DFT results

In3GaTeS3 (Pm) (+1.5% biaxial strain in the (001) plane, other dimensions held) was studied in r2SCAN, where its calculated band gap equals 1.5 eV.
Within HSE06, InAu2Sb (R-3m) (+2.4% uniaxial strain along [1-100]) is found to have a calculated band gap of 0.0 eV.
Within r2SCAN, RbNa2H3 (Immm) (+1.5% uniaxial strain along [001]) (remark: without LO-TO splitting) is found to have a top optical phonon of 871 cm⁻¹.
NbAu5 (Cmmm) (-2.4% uniaxial strain along [001]) was studied in HSE06, where its density of states within about 0.2 eV of the Fermi level equals 0.619 states/eV per atom, its energy relative to the unstrained cell equals 0.468 meV/atom and its uniaxial stress, positive in tension equals -1.150 GPa.
SrZnO2 (R-3m) was studied in rigid-ion Morse (force field) (remark: doubtful: it relaxed to a cell whose proportions differ from the given one's by over 8%), where its lowest optical phonon at the zone centre (negative if imaginary) equals -81.96 cm⁻¹.
Within r2SCAN, ordered Mg0.5Zn0.5O (R3m) (-1.5% uniaxial strain along [11-20]) is found to have a mean lattice thermal conductivity at 300 K of 44.68 W/(m K), a lattice thermal conductivity across the c axis at 300 K of 50.23 W/(m K), a lattice thermal conductivity along the c axis at 300 K of 33.59 W/(m K) and a mean lattice thermal conductivity at 300 K with a single isotope of each element of 48.83 W/(m K).
Within PBEsol, Ta2CoAl3 (R-3m) is found to have an elastic constant C33 of 352.6 GPa, an elastic constant C44 of 122.8 GPa, a Drude plasma energy (mean over directions) of 3.565 eV, a Drude plasma energy (in the basal plane) of 3.510 eV, a resistivity times mean free path, ρλ (mean over directions) of 12.80 10⁻¹⁶ Ω m² and a resistivity times mean free path, ρλ (in the basal plane) of 13.38 10⁻¹⁶ Ω m².
Within r²SCAN0, SrZnP (C2/m) (on the lattice of CaZnP) is found to have a calculated band gap of 1.9 eV.